First-principles data

## diamond cubic Si (Fd-3m), Au on Si's site next to Sb on Si's site, net spin 1 μB at charge +1 and 2 μB at charge 0
HISS results
remark: the spin is unsure
ΔQ (+1/0): 1.91 amu^½ Å
largest atom displacement on changing charge state, +1/0: 0.12 Å

## amorphous InGaZnO4 (cooled at 270 K/ps), In atom (bonded to 5 O at 2.09 to 2.20 Å), defect-free, quenched sample 6
r²SCAN with semicore states results
remark: such values missed their lab check, which had only other elements; a learned potential made the glass
C_Q(¹¹⁵In): 191 MHz

## free pair of neutral tellurium and iodine atoms, lowest state found, φ defined by V(r) = (Z_1Z_2e²/4πε_0r)φ(r)
scalar-relativistic r²SCAN results
remark: not checked against measurements
screening function φ(2.4 Å): -0.000103

## non-crystalline In–Ga–Zn oxide with [In]:[Ga]:[Zn] = 3:1:2, O atom (bonded to 4 Zn at 1.94 to 1.99 Å), quenched structure 3, no defects
r²SCAN with semicore states results
remark: such values missed their lab check; a learned potential made the glass; the sign means little, as η is near 1
nuclear quadrupole coupling constant C_Q of ¹⁷O: 0.65 MHz

## the reaction Ir(CO)* → Ir* + CO* on Ir(111)
rev-vdW-DF2 results
transition-state Ir–C bond length for the bond being broken: 2.27 Å
imaginary frequency of the transition state (magnitude, rigid slab): 200 1/cm
Bader charge on the adsorbate in the transition state (net): -0.20 e
ZPVE correction to the forward barrier height: -0.03 eV

## zincblende SiC, antimony atom occupying a silicon lattice site, defects of charge +1, ignoring scattering from mobile carriers
PBEsol (partly with r²SCAN force constants) + T-matrix and Boltzmann transport results
remark: the same calculation in r2SCAN missed its lab check on dopants that give free carriers; the defect's scattering is probably a little low; may not be converged in the phonon mesh; from a small supercell, whose images affect the defect strongly
phononic thermal conductivity at room temperature with 1 × 10¹⁷ defects per cubic centimeter: 478 W/(m K)
lattice thermal conductivity at room temperature for a defect concentration of 1 × 10¹⁸ cm⁻³: 448 W/(m K)
phonon contribution to the thermal conductivity at room temperature with 1 × 10¹⁹ defects per cm³: 352 W/(m K)
phononic thermal conductivity at room temperature with 1 × 10²⁰ defects per cubic centimeter: 192 W/(m K)

## Ge-I, lithium at an interstitial site
DD-RSH-CAM results
remark: a lower state may be missing; this method missed its lab check
most positive stable charge state: 1 e
lowest stable charge state: 0.00 e

## Ta (Im-3m), uniaxial deformation normal to the (111) planes, Poisson effect suppressed
DFT (r2SCAN) results
lowest vibrational frequency of a small supercell strained 21% in tension (rigid translations removed, imaginary shown as negative): 0.86 THz
lowest vibrational frequency of a small supercell strained 24% in tension (rigid translations removed, imaginary shown as negative): 0.07 THz